r²SCAN on r²SCAN+rVV10 geometries gives a surface W atom (bonded to O and 10 W, and to F of the adsorbate; 1.2 Å below the adsorbate-free surface's top heavy atom; one of 3 alike) beside reacted MoF6 (split into F5Mo (on O and W) and F (on W)) on (110) surface of tungsten with a 2×1 superstructure of oxygen in threefold hollows at half-monolayer coverage (surface coverage 0.88 nm⁻²) (remark: other products may be lower) a Bader atomic charge q(W) in the electronic ground state of 0.65 e, a QTAIM charge of W in the presence of the core hole, including the hole's charge of 0.11 e and a highest minus lowest initial-state W 4f7/2 core-level shift (CLS) among like atoms of 0.15 eV.